Simulation summary

At the r²SCAN level, Pd4Ag3Bi2 (#164) shows an EFG tensor eigenvalue V_zz for Bi of 11.3 ×10²¹ V/m², a η_Q(Bi) of 0.00, a Bi quadrupolar coupling constant C_Q (absolute value) of 116 MHz and a maximum bismuth nuclear quadrupole resonance (NQR) frequency of 19.3 MHz. At the r²SCAN level, Ru2GeP (P21/c) shows an EFG tensor eigenvalue V_zz for Ge of -9.51 ×10²¹ V/m², a η_Q(Ge) of 0.39, a Ge quadrupolar coupling constant C_Q (absolute value) of 45.1 MHz, a maximum germanium nuclear quadrupole resonance (NQR) frequency of 7.42 MHz, an EFG tensor eigenvalue V_zz for P of -3.42 ×10²¹ V/m² and a η_Q(P) of 0.63. At the r²SCAN level, LuCrB4 (Pbam) shows an EFG tensor eigenvalue V_zz for Lu of -6.93 ×10²¹ V/m², a η_Q(Lu) of 0.59, a Lu quadrupolar coupling constant C_Q (absolute value) of 585 MHz, a maximum lutetium nuclear quadrupole resonance (NQR) frequency of 121 MHz, an EFG tensor eigenvalue V_zz for Cr of 2.15 ×10²¹ V/m² and a η_Q(Cr) of 0.75. At the r²SCAN level, YScWO6 (#163) shows an EFG tensor eigenvalue V_zz for Y of -0.23 ×10²¹ V/m², a η_Q(Y) of 0.00, an EFG tensor eigenvalue V_zz for Sc of 1.76 ×10²¹ V/m², a η_Q(Sc) of 0.00, a Sc quadrupolar coupling constant C_Q (absolute value) of 9.36 MHz and a maximum scandium nuclear quadrupole resonance (NQR) frequency of 2.01 MHz. According to r²SCAN, SrFe2OS2 (#59) has an EFG tensor eigenvalue V_zz for O of 3.28 ×10²¹ V/m², a η_Q(O) of 0.72, an O quadrupolar coupling constant C_Q (absolute value) of 2.03 MHz, a maximum oxygen nuclear quadrupole resonance (NQR) frequency of 0.563 MHz, an EFG tensor eigenvalue V_zz for S of -3.43 ×10²¹ V/m² and a η_Q(S) of 0.59. According to r2SCAN+rVV10, NaAcSn2Br8 (#10) has an EFG tensor eigenvalue V_zz for Sn of -2.81 ×10²¹ V/m² and a η_Q(Sn) of 0.40. At the r2SCAN+rVV10 level, C7H5CuN5O3 (P-1) shows an EFG tensor eigenvalue V_zz for Cu of -14.5 ×10²¹ V/m², a η_Q(Cu) of 0.18, a Cu quadrupolar coupling constant C_Q (absolute value) of 76.9 MHz and a maximum copper nuclear quadrupole resonance (NQR) frequency of 38.6 MHz. At the r2SCAN+rVV10 level, Sr2CaSnH2 (#63) shows an EFG tensor eigenvalue V_zz for Sr of 5.66 ×10²¹ V/m², a η_Q(Sr) of 0.37, a Sr quadrupolar coupling constant C_Q (absolute value) of 41.8 MHz, a maximum strontium nuclear quadrupole resonance (NQR) frequency of 6.88 MHz, an EFG tensor eigenvalue V_zz for Ca of 1.80 ×10²¹ V/m² and a η_Q(Ca) of 0.83. At the r2SCAN+rVV10 level, Ba3LaLuS6 (#167) shows an EFG tensor eigenvalue V_zz for Ba of 4.92 ×10²¹ V/m², a η_Q(Ba) of 0.06, a Ba quadrupolar coupling constant C_Q (absolute value) of 28.1 MHz, a maximum barium nuclear quadrupole resonance (NQR) frequency of 14.1 MHz, an EFG tensor eigenvalue V_zz for La of -17.8 ×10²¹ V/m² and a η_Q(La) of 0.00. According to r2SCAN+rVV10, TlCrHfSe4 (#10) has an EFG tensor eigenvalue V_zz for Tl of -11.1 ×10²¹ V/m², a η_Q(Tl) of 0.40, an EFG tensor eigenvalue V_zz for Cr of 1.07 ×10²¹ V/m², a η_Q(Cr) of 0.49, a Cr quadrupolar coupling constant C_Q (absolute value) of 3.89 MHz and a maximum chromium nuclear quadrupole resonance (NQR) frequency of 2.02 MHz. According to r²SCAN, SrLaGa2 (#11) has an EFG tensor eigenvalue V_zz for Sr of -1.97 ×10²¹ V/m², a η_Q(Sr) of 0.91, a Sr quadrupolar coupling constant C_Q (absolute value) of 14.5 MHz, a maximum strontium nuclear quadrupole resonance (NQR) frequency of 2.25 MHz, an EFG tensor eigenvalue V_zz for La of 6.58 ×10²¹ V/m² and a η_Q(La) of 0.01. At the r²SCAN level, Ti3PdZn4 (#123) shows an EFG tensor eigenvalue V_zz for Pd of -1.15 ×10²¹ V/m², a η_Q(Pd) of 0.00, a Pd quadrupolar coupling constant C_Q (absolute value) of 18.4 MHz and a maximum palladium nuclear quadrupole resonance (NQR) frequency of 5.51 MHz. According to r²SCAN, Pd2VTe4 (C2/m) has an EFG tensor eigenvalue V_zz for Pd of -0.52 ×10²¹ V/m², a η_Q(Pd) of 0.28, a Pd quadrupolar coupling constant C_Q (absolute value) of 8.36 MHz, a maximum palladium nuclear quadrupole resonance (NQR) frequency of 2.47 MHz, an EFG tensor eigenvalue V_zz for V of -3.09 ×10²¹ V/m² and a η_Q(V) of 0.64. At the r²SCAN level, Ti2Se3 (P-31c) shows an EFG tensor eigenvalue V_zz for Se of 3.24 ×10²¹ V/m² and a η_Q(Se) of 0.49. According to r2SCAN+rVV10, C13H19NO (#9) has an EFG tensor eigenvalue V_zz for O of -16.3 ×10²¹ V/m², a η_Q(O) of 0.98, an O quadrupolar coupling constant C_Q (absolute value) of 10.1 MHz, a maximum oxygen nuclear quadrupole resonance (NQR) frequency of 2.68 MHz, an EFG tensor eigenvalue V_zz for N of -7.18 ×10²¹ V/m² and a η_Q(N) of 0.05. At the r²SCAN level, BaSrPt2Ga2 (#164) shows an EFG tensor eigenvalue V_zz for Ba of -15.3 ×10²¹ V/m², a η_Q(Ba) of 0.00, a Ba quadrupolar coupling constant C_Q (absolute value) of 87.1 MHz, a maximum barium nuclear quadrupole resonance (NQR) frequency of 43.5 MHz, an EFG tensor eigenvalue V_zz for Sr of -4.86 ×10²¹ V/m² and a η_Q(Sr) of 0.00.